Simulation summary

r2SCAN meta-GGA gives TaIr<sub>2</sub>Ga in P4/mmm an in-plane ρλ product of 8.778 10⁻¹⁶ Ω m² and a ρλ along the c-axis of 11.42 10⁻¹⁶ Ω m².
DFT (PBEsol) predicts that MoPt<sub>5</sub> in P-62m has an in-plane ρλ product of 8.047 10⁻¹⁶ Ω m², a Voigt-Reuss-Hill Poisson ratio ν<sub>VRH</sub> of 0.381, a polycrystalline P-wave velocity of 4.494 km/s, a shear sound speed (polycrystalline) of 1.972 km/s and an elastic-constant Debye temperature T<sub>D</sub> of 268.7 K.